Simulation summary

| compound | symmetry | case | theory | remark | highest stable charge [e] | lowest stable charge [e] |
|---|---|---|---|---|---|---|
| magnesium oxide | - | (Al_Mg + Ga_Mg) complex | hybrid DFT (HSE06) | shallow levels aren't counted | 2 | 0 |
| silicon | - | (In_Si + Pt_Si) complex | hybrid DFT (HSE06) | shallow levels aren't counted | 1 | -1 |
| diamond (carbon) | - | (Mg_C + Sn_C) complex | hybrid DFT (HSE06) | shallow levels aren't counted | 2 | -2 |
| rutile tin dioxide | P4_2/mnm, no. 136 | (Ga_Sn + Sb_Sn) complex | hybrid DFT (HSE06) | shallow levels aren't counted | 2 | 0 |